With PBEsol ΔSCF on r2SCAN+rVV10 geometries, we obtain for a C atom (in C4H11O2Si; bonded to 3 H and C; one of 2 alike) of the adsorbed product of the step O-Si(OEt)3* → O-SiH(OEt)2* + MeCH=O (earlier: Si(OEt)4 binds at O-H and loses OEt as EtOH) on SiO<sub>2</sub>(101) (α-cristobalite, single SiOH: 4.9 nm⁻²) (adsorption density 0.61 nm⁻²) (remark: not checked against measurements; the product may have lower forms) a ΔE<sub>B</sub>(C 1s) versus C bonded to 3 H and C in Si(OEt)4 vapour of 0.10 eV.

Calculations on a C atom (bonded to O and 2 C, and to As of the surface) of intact adsorbed hexafluoroacetylacetone (enol) on bare In0.5Ga0.5As(110) (coverage 0.69 per nm²) with r2SCAN ΔSCF on r2SCAN+rVV10 geometries (remark: not checked against measurements; the alloy is an ordered stand-in) yield a C 1s ΔBE (ref. C in gas-phase hfacH, bonded to O and 2 C, bonds to non-H atoms 1.31, 1.36 and 1.52 Å) of -2.77 eV, an initial-state part of the C 1s shift (relative to C bonded to O and 2 C in gaseous Hhfac, 1.31, 1.36 and 1.52 Å from its heavy neighbours) of -0.39 eV and a final-state (screening) part of the C 1s shift (relative to C bonded to O and 2 C in gaseous Hhfac, 1.31, 1.36 and 1.52 Å from its heavy neighbours) of -2.38 eV.

Calculations on a C atom (bonded to 3 H and Al, and to Al of the surface) of intact adsorbed AlMeCl2 on clean (0001) face of Al<sub>2</sub>O<sub>3</sub> in the alpha phase (adsorption density 0.73 nm⁻²) with HSE06 ΔSCF on r2SCAN+rVV10 geometries (remark: not checked against measurements) yield a core-level C 1s binding-energy shift (relative to C bonded to 3 H and Al in gaseous AlMeCl2) of -0.84 eV.

With PBEsol ΔSCF on r2SCAN+rVV10 geometries, we obtain for a C atom (in a molecule with no bond to the surface; bonded to 3 H and C; one of 2 alike) of intact adsorbed Ru(EtCp)2 on bare, unpassivated (100) MgO (adsorption density 0.71 nm⁻²) (remark: not checked against measurements) a core-level C 1s binding-energy shift (relative to C bonded to 3 H and C in gaseous Ru(EtCp)2) of -0.83 eV.

Calculations on a C atom (bonded to 3 H and Si; one of 3 alike) of intact adsorbed SiMe3(OMe) on clean Si(100)-p(2×2) surface with asymmetric dimers (adsorption density 0.85 nm⁻²) with PBEsol ΔSCF on r2SCAN+rVV10 geometries (remark: not checked against measurements; at best metastable, as a reacted form is lower) yield a C 1s binding energy shift with respect to C bonded to 3 H and Si in gaseous methoxytrimethylsilane of -0.24 eV.

With r2SCAN ΔSCF on r2SCAN+rVV10 geometries, we obtain for a C atom (bonded to O and Co, and to Ni of the surface; one of 2 alike) of intact adsorbed dicobalt hexacarbonyl tert-butylacetylene on pristine (010) facet of Pnma NiSi (smallest lattice constant b) (adsorption density 0.44 nm⁻²) (remark: not checked against measurements; the thin slab distorts; the surface is metastable, as it has a lower form; partly dissociated, with a bond stretched by over 18%; a bond of the surface opens) a core-level C 1s binding-energy shift (relative to C bonded to O and Co in gaseous CCTBA, a mean over 6 such atoms, after adding the adsorbate-free surface's work function) of -2.86 eV, an initial-state part of the C 1s shift (relative to C bonded to O and Co in gaseous CCTBA, a mean over 6 such atoms, after adding the adsorbate-free surface's work function) of -0.13 eV and a final-state (screening) part of the C 1s shift (relative to C bonded to O and Co in gaseous CCTBA, a mean over 6 such atoms, after adding the adsorbate-free surface's work function) of -2.73 eV.

With PBEsol ΔSCF on r2SCAN+rVV10 geometries, we obtain for a C atom (bonded to O and Ru) of intact adsorbed tricarbonyl(1,3-cyclohexadiene)ruthenium on Mo(110), with half a layer of O in threefold hollows (2×1) (coverage 0.89 per nm²) (remark: not checked against measurements; a bond of the surface opens) a core-level C 1s binding-energy shift (relative to C bonded to O and Ru in gaseous Ru(chd)(CO)3, after adding the adsorbate-free surface's work function) of -1.61 eV.

Calculations on a C atom (bonded to 2 H and 2 F) of intact adsorbed CH2F2 on surface-hydroxylated m-HfO<sub>2</sub>(-111) (2.3 OH_t and 2.3 OH_br per nm²) (adsorption density 0.76 nm⁻²) with HSE06 ΔSCF on r2SCAN+rVV10 geometries (remark: not checked against measurements; less sure, as electrons probably drifted into a level that the hole pulls down) yield a C 1s binding energy shift with respect to C bound to 2 H and 2 F atoms in gaseous CH<sub>2</sub>F<sub>2</sub> of -1.09 eV.

With PBEsol ΔSCF on r2SCAN+rVV10 geometries, we obtain for a C atom (bonded to H, 2 C and Co; one of 5 alike) of intact adsorbed CoCp(CO)2 on clean Ge(100)-p(2×2) surface with asymmetric dimers (adsorption density 0.78 nm⁻²) (remark: not checked against measurements; less sure, as electrons probably drifted into a level that the hole pulls down) a core-level C 1s binding-energy shift (relative to C bonded to H, 2 C and Co in gaseous CoCp(CO)2) of -0.59 eV.

Calculations on a C atom (in C4H13N2Si; bonded to 3 H and N; one of 4 alike) of the adsorbed product of the step O-H* + SiH(NMe2)3 → O-SiH(NMe2)2* + HNMe2 on hydroxylated (-111) face of monoclinic-phase ZrO<sub>2</sub> bearing 4.5 bridging OH groups per square nanometer (adsorption density 0.75 nm⁻²) with PBEsol ΔSCF on r2SCAN+rVV10 geometries (remark: not checked against measurements; the product may have lower forms) yield a C 1s XPS chemical shift vs. gas-phase SiH[N(CH3)2]3 (C bonded to 3 H and N) of -0.35 eV.

Calculations on C on N's site next to Hf on Al's site in wurtzite AlN (P63mc) (charge 0, atom: C with 3 Al at 1.92 Å and 1 Hf at 2.03 Å, part of the defect) with r2SCAN ΔSCF (remark: such values missed their lab check) yield a C 1s core-level binding energy shift relative to substitutional C on the N site in charge state -1 of 0.99 eV, a C 1s initial-state CLS vs. C_N (q = -1) of 1.11 eV and a final-state component of the C 1s CLS (vs. C_N with q = -1) of -0.12 eV.

With HSE06 ΔSCF, we obtain for a C atom (bonded to 2 H at 1.08 to 1.10 Å and 2 Si at 1.94 to 1.98 Å; bonded to the added H; 0.7 Å into the amorphous SiO2 from the interface at the Si face (0001) of 4H-SiC) at interstitial H (charge 0; spin moment 1 μB; 1.1 Å into the amorphous SiO2 from the interface at the Si face (0001) of 4H-SiC) in a stack of nitrided SiO<sub>2</sub> layer on the basal faces of 4H-SiC (remark: atoms' shifts narrowly missed their lab check; one small model of the interface; the mean of any spin-split line) a XPS binding-energy shift of C 1s from the same atom's defect-free value of -0.37 eV.

Calculations on a C atom (bonded to 3 H and N; one of 4 alike) of intact adsorbed SiH2(NMe2)2 on bare Cu(111) (coverage 1.14 per nm²) with PBEsol ΔSCF on r2SCAN+rVV10 geometries (remark: not checked against measurements; the hole is probably overscreened in this small cell) yield a core-level C 1s binding-energy shift (relative to C bonded to 3 H and N in gaseous SiH2(NMe2)2, after adding the adsorbate-free surface's work function) of -0.45 eV.

With HSE06 ΔSCF on r2SCAN+rVV10 geometries, we obtain for a C atom (in C8H26N4Zr; bonded to 3 H and N; one of 8 alike) of reacted Zr(NMe2)4 (turned into C8H26N4Zr (with H2 from the slab, on O)) on 4H-SiC(0001), with one OH on each top Si atom (coverage 1.02 per nm²) (remark: not checked against measurements; an idealized termination; other products may be lower) a ΔBE C 1s vs. isolated Zr(NMe2)4 molecule (C bonded to 3 H and N, 8-atom average) of -0.51 eV.

Calculations on a C atom (bonded to 3 F and C; one of 2 alike) of intact adsorbed hexafluoroacetylacetone (enol) on bare, unpassivated (110) NiAl (adsorption density 1.08 nm⁻²) with RPBE ΔSCF on r2SCAN+rVV10 geometries (remark: not checked against measurements) yield a core-level C 1s binding-energy shift (relative to C bonded to 3 F and C in gaseous Hhfac, a mean over 2 such atoms, after adding the adsorbate-free surface's work function) of -2.56 eV.

With PBEsol ΔSCF on r2SCAN+rVV10 geometries, we obtain for a C atom (in C2H6N; bonded to 3 H and N; C-N 1.44 Å) of the adsorbed product of the step Ta(NMe2)5 → Ta(NMe2)4* + NMe2* on bare (0001)-oriented ruthenium surface (adsorption density 0.99 nm⁻²) (remark: not checked against measurements; the product may have lower forms) a C 1s binding energy plus the adsorbate-free surface's work function, minus the 1s binding energy of C bonded to 3 H and N in gas-phase Ta(NMe2)5 of -0.05 eV.